| Formula | Space group | Functional | Calculated excess of the least direct gap over the band gap in TASK [eV] |
|---|---|---|---|
| Br3CsZn | Pnma | TASK | 0.00 |
| BeCu2GeS4 | I-42m | TASK | 0.13 |
| CuCdAlS3 | Cm | TASK | 0.01 |
| smithite (AgAsS2) | C2/c | TASK | 0.09 |
| orthorhombic GeMgN2 | Pna2_1 | TASK | 0.00 |
| orthorhombic N2SiZn | - | TASK | 0.27 |
| ordered Ag2Te0.5S2.5 | P-1 | TASK | 0.25 |
| BaCa2P2 | P-3m1 | TASK | 0.01 |